Al(111) bearing 3.6 terrace I per nm², etch step *AlI2 + *I → AlI3(g) (the Al is an adatom, and takes I from the terrace), periodic surface cell, 1.10 nm² in area
functional: r²SCAN+rVV10
Al-I distance at the transition state (a bond that the reaction forms): 3.55 Å
Al-I distance at the transition state (a bond that the reaction breaks): 2.68 Å
lower bound on the transition state's imaginary frequency: 46 cm-1